First-principles data

Within r2SCAN+rVV10, Na2CeSnI8 (P2/m) is found to have a net magnetic moment of 0.07 μB/atom.
AmSe2At2 (P-1) was studied in r2SCAN+rVV10, where its net magnetic moment equals 0.00 μB/atom.
cubic MnPt$_6$Cu (Fm-3m) was studied in r2SCAN meta-GGA, where its net magnetic moment equals 0.00 μB/atom.
monoclinic Cs$_3$CrBr$_6$ (P2$_1$/c) was studied in r2SCAN+U+rVV10, where its net magnetic moment equals 0.00 μB/atom.
Rb2BaNpTe4 (P2/m) was studied in r2SCAN+rVV10, where its net magnetic moment equals 0.00 μB/atom.
tetragonal Rb$_4$NpO$_5$ (I4) was studied in r2SCAN meta-GGA, where its net magnetic moment equals 0.00 μB/atom.
monoclinic La$_2$CuTiO$_6$ (P2$_1$/c) was studied in r2SCAN meta-GGA, where its net magnetic moment equals 0.00 μB/atom.
Within r2SCAN meta-GGA, tetragonal V$_2$PdGa (P4/mmm) is found to have a net magnetic moment of 0.00 μB/atom.
Hf4NiCuAs2 (Pm) was studied in r2SCAN meta-GGA, where its net magnetic moment equals 0.03 μB/atom.
Within r2SCAN meta-GGA, monoclinic Na$_9$GdSi$_4$S$_{12}$ (C2) is found to have a net magnetic moment of 0.27 μB/atom.
monoclinic Zr$_4$In$_5$Al$_2$ (P2/m) was studied in r2SCAN meta-GGA, where its net magnetic moment equals 0.02 μB/atom.
Within r2SCAN+rVV10, Tl2Cu3FeTe4 (C222) is found to have a net magnetic moment of 0.00 μB/atom.
Within r2SCAN+rVV10, orthorhombic Na$_2$NpCl$_5$ (Cmcm) is found to have a net magnetic moment of 0.50 μB/atom.
Within r2SCAN+rVV10, triclinic C$_9$H$_{12}$Cu$_2$N$_8$O$_3$ (P-1) is found to have a net magnetic moment of 0.00 μB/atom.
monoclinic MnPdSb$_4$ (P2/m) was studied in r2SCAN meta-GGA, where its net magnetic moment equals 0.00 μB/atom.
Within r2SCAN meta-GGA, monoclinic Sr$_2$CdRuO$_6$ (C2/m) is found to have a net magnetic moment of 0.20 μB/atom.